| formula | symmetry | system | theory | ¹⁷O principal hyperfine coupling constant (smallest in magnitude) [MHz] | principal component of A(¹⁷O) with the second-largest magnitude [MHz] | ¹⁷O HFC principal value Aii (greatest in magnitude) [MHz] | core-polarisation term of the isotropic ¹⁷O HFCC [MHz] |
|---|---|---|---|---|---|---|---|
| theta-Al2O3 | C2/m | Ga on Al's site next to a vacancy of Al, charge -2, spin 1/2, on the Al site with 4 O at a mean 1.77 Å and the Al site with 4 O at a mean 1.77 Å, about C1 symmetry, nucleus: O with 4 Al at 1.80 to 2.04 Å, 2.6 Å from the atom with the most spin | HSE06 | -1.45 | -1.50 | -19.3 | 4.58 |